First-principles data

Within DFT (PBEsol), the (11-20) face of rhombohedral Bi (9.1 Å slab) is found to have a specific surface energy of 0.4 J/m². Experiment gives Bi (phase not stated) a mean surface energy of 0.55 J/m² (523 K).